Simulation summary

1. (0001) surface of GaN, three quarters of its topmost gallium atoms capped by OH and the remainder by H<sub>2</sub>O, following adsorption of 7.6 HCl per square nanometer, removal of one surface atom as GaCl3(g), 1.05 nm² supercell: RPBE//r2SCAN+rVV10 (remark: not checked against measurements; a rebuilt layer, which a real surface needn't reach; an upper bound; the polar slab has an unscreened field; the starting surface has a lower form) energy cost of removal at the easiest site found, with any ligands abstracted from the surface 0.61 eV
2. CH<sub>3</sub>CH(CH<sub>3</sub>)O* + N<sub>2</sub>H<sub>4</sub>* -> CH<sub>3</sub>CH(CH<sub>3</sub>)OH* + NH<sub>2</sub>NH* on N/Ti-terminated TiN (100): harmonic transition-state theory on optB88-vdW//rev-vdW-DF2 (remark: the same calculation in rev-vdW-DF2 missed its lab check on barriers; a lower minimum lies just before the saddle) log10 of the forward rate constant in s⁻¹ at 200 °C, per site at unit coverages 7.1, log10 of the forward rate constant in s⁻¹ at 300 °C, per site at unit coverages 8.3, log10 of the forward rate constant in s⁻¹ at 400 °C, per site at unit coverages 9.1
3. the Σ17 (334)[1-10] symmetric tilt grain boundary in fcc Au: LAK + Landauer transport (remark: the same calculation in r2SCAN missed its lab check; a lower structure may exist; may depend on the cell's size; the boundary changed form in its last relaxation) Sharvin-corrected specific resistance 0.172 fΩ m², average electron reflection coefficient 12.7 %, Landauer G/A 0.7421 ×10¹⁵ S/m²
4. amorphous InGaZnO4 of low density (5.24 g/cm³), Ga atom (with a share of the trapped electrons; neighbours O at 1.88, 1.89 and 1.90 Å; nearest metal Ga at 2.57 Å; 1.6 Å from the defect) at an O vacancy (charge 0; the missing O was bonded to 2 Ga and 2 Zn; nearest metals Ga at 1.5 Å, Ga at 1.6 Å, Zn at 2.5 Å, Zn at 3.3 Å and Zn at 3.6 Å): HSE06 on r2SCAN geometries (remark: such values missed their lab check; a learned potential made the glass) ⁷¹Ga C_Q 16.3 MHz, asymmetry parameter η of the electric field gradient tensor 0.27
5. rock-salt AlN co-doped with 4.17 at.% Mg and 2.08 at.% V (cation basis), zero stress, one Al<sub>45</sub>Mg<sub>2</sub>VN<sub>48</sub> special quasirandom structure (SQS): r2SCAN+rVV10 CN_eff(Al) 6.0, average bond length of Al 2.019 Å, CN_eff(V) 5.7, average bond length of V 1.974 Å, CN_eff(Mg) 6.0, average bond length of Mg 2.106 Å
6. 2×1-reconstructed Si(001), otherwise Cl-terminated, reaction SiHCl3(g) → SiHCl2* + Cl* (dissociative adsorption) at the two atoms of one dimer (bare Si and bare Si), 2.36 nm² supercell: rev-vdW-DF2//r2SCAN+rVV10 (remark: not checked against measurements) reactant adsorption energy (negative if bound) -0.60 eV, reaction energy relative to the separated reactants -1.97 eV
7. ditungsten carbide (P-31m), Ag hopping between interstitial positions: PBEsol on r2SCAN geometries (remark: not checked against measurements) migration energy in the (001) plane 1.57 eV, upper bound on the migration barrier for three-dimensional diffusion 3.56 eV, formation energy of the highest transition state for Ag migration, referenced to bulk Ag 7.52 eV
8. the reaction PO* → O* + P* on Si-terminated NbSi2(10-12): rev-vdW-DF2 r(O···P) of the scissile bond in the transition structure 2.25 Å, imaginary frequency of the transition state (magnitude, rigid slab) 184 cm^-1, net charge on the adsorbate at the saddle point (Bader partitioning) -1.83 e, ΔE<sub>ZPE</sub>‡ for the forward reaction -0.02 eV
9. bare AlN(10-10), band of the umbrella of CH3 bonded to N (mixed with the antisymmetric deformation of CH3 bonded to N; the lower in wavenumber of 2 such; one mode per cell) at the reacting site after the step SiMe3(NMe2) → SiMe3* + NMe2*, 0.9 nm² cell: r2SCAN+rVV10 (remark: not checked against measurements; the product may have lower forms) IR intensity per cell with the field normal to the surface 0.3 km/mol
10. C11b-WSi<sub>2</sub> (114)[1-10] STGB with interstitial F, ground-state interstitial site, Γ = 1/0.82 atoms/nm²: r2SCAN meta-GGA (remark: not checked against measurements) segregation energy from the WSi<sub>2</sub> lattice interior, interstitial reference site (negative = stable segregation) -3.63 eV
11. a free-standing (111) film of 5 cation layers cut from polar orthorhombic (Pca21) Hf0.5Zr0.5O2, polar axis c, Hf and Zr in alternate planes, with 1 × (3 O replaced by 2 N) on each face per 45 Å² cell: r2SCAN+rVV10 (remark: not checked against measurements; includes the effect of the field from its faces' net charge) surface excess stress per side of the slab, parallel to the 7.14 Å cell axis (negative if compressive) 3.74 N/m, surface excess stress per side of the slab, at right angles to the 7.14 Å cell axis (negative if compressive) 1.45 N/m, absolute in-plane excess shear stress per surface parallel to the 7.14 Å cell edge 0.12 N/m
12. the gas-phase dissociative electron attachment e⁻ + B(SiH3)Cl2 → B(SiH3)Cl⁻ + Cl: r2SCAN-D4//ωB97X-D3(BJ) (remark: not checked against measurements; a ground state's spin is unsure) thermochemical reaction threshold ΔE(0 K) 3.89 eV
13. perovskite SrTiO<sub>3</sub> with 6 Sr replaced by Ba in a supercell of 8 formula units, single SQS, zero stress, space group Cm, pseudocubic a ≤ b ≤ c: DFT-LDA (remark: not checked against measurements; the cell is polar, so this may be a frozen ferroelectric's response; omits the quantum motion that keeps real SrTiO3 non-polar; includes local shifts around the defects) ionic contribution to the polarization based on formal charges 15.2 μC cm⁻²
14. Ru(0001), with a quarter layer of O in hcp hollows (2×2), N atom (bonded to 2 C and Si) of intact adsorbed SiMe3(NMe2), coverage 0.99 per nm²: r2SCAN on r2SCAN+rVV10 geometries ground-state Bader charge of N -1.45 e, Bader charge of N with the core hole (hole charge included) -1.30 e, Bader electrons gained by the adsorbate upon core-hole creation (overestimates the charge transfer) 0.35
15. O vacancy near the interface of amorphous HfO<sub>2</sub> on monolayer WS<sub>2</sub>, 1.1 Å into the amorphous HfO2 from interface 1, total charge +2, reaction: H in the O vacancy + H on a nearby anion → the vacancy + H2: r2SCAN+rVV10 + transition-state theory with a kT/h prefactor (remark: one path at one site in one model; may include a change elsewhere in the stack; the reactants have a lower arrangement; not checked against measurements) log10 k<sub>f</sub> (k<sub>f</sub> in s⁻¹, ZPE-corrected) at 125 °C 1.1, log10 k<sub>f</sub> (k<sub>f</sub> in s⁻¹, ZPE-corrected) at 400 °C 6.1
16. perovskite SrTiO<sub>3</sub> with 4 Sr replaced by Ca in a supercell of 8 formula units, one quasi-random cell, (001) film at -2% biaxial strain, space group P42mc, pseudocubic axes a ≤ b, single domain at 0 K and fixed strain: r2SCAN+rVV10 with PBEsol's Born charges and ε∞ (remark: this method missed its lab check; the perovskite cell's tilts and polarity may come from its cation order; a very soft mode makes the permittivity uncertain normal to the film; for one orientation of the dopants; the cell is polar, so this may be a frozen ferroelectric's response; omits the quantum motion that keeps real SrTiO3 non-polar) directionally averaged static relative permittivity ε<sub>r</sub> 55.4, zero-frequency dielectric constant for E ⊥ film plane 36.6, static dielectric constant along a 64.8, zero-frequency dielectric constant for E ∥ b 64.8, static permittivity ε<sub>c</sub> 36.6